Calculated properties

crystal	case	theory	remark	result
hydroxylated wurtzite ZnO(0001), with 5.6 bridging OH per nm²	O atom (in C3H10NOSn; bonded to H and Sn, and to Zn of the surface) of the adsorbed product of the step O-SnMe(NMe2)2* + H2O → O-SnMe(NMe2)(OH)* + HNMe2 (earlier: SnMe(NMe2)3 binds at O-H and loses NMe2 as HNMe2), coverage 0.92 per nm²	HSE06 ΔSCF on r2SCAN+rVV10 geometries	its lab check passed, but had no case like this; the slab has an unscreened polarization field; the slab's own field lowers the top's lines by roughly 0.2 eV against the substrate's; the product may have lower forms	BE(O 1s) relative to E_vac of the surface prior to adsorption (single-line experimental calibration) 534.59 eV; ΔBE(O 1s) vs. the substrate peak 1.48 eV
α-cristobalite SiO2(101) with 4.9 single silanols per nm²	surface O atom (bonded to Si, and to Ga of the adsorbate; 0.3 Å below the adsorbate-free surface's top heavy atom) beside the adsorbed product of the step O-GaMe2* + O3 → O-GaMe(OOOMe)* (earlier: GaMe3 binds at O-H and loses Me as CH4), coverage 0.61 per nm²	HSE06 ΔSCF on r2SCAN+rVV10 geometries	its lab check passed, but had no case like this; the product may have lower forms	BE(O 1s) relative to E_vac of the surface prior to adsorption (single-line experimental calibration) 536.60 eV; ΔBE(O 1s) vs. the substrate peak -1.35 eV
adsorbate-free hexagonal La2O3(0001)	O atom (in C5H7O2; bonded to C, and to 3 La of the surface) of reacted acetylacetone (enol) (split into C5H7O2 (on La) and H (on O)), surface coverage 0.83 nm⁻²	PBEsol ΔSCF on r2SCAN+rVV10 geometries	its lab check passed, but had no case like this; other products may be lower; a little less sure, as it converged slowly	BE(O 1s) relative to E_vac of the surface prior to adsorption (single-line experimental calibration) 536.20 eV